Calculated properties

Task: estimate the r2SCAN+D3(BJ) result for neutral V_Se (site 2 of 5) in trigonal SnPt₂SSe₅ (space group P3m1) (36 atoms per supercell, pure elements as reference).
Answer: formation energy 2.29 eV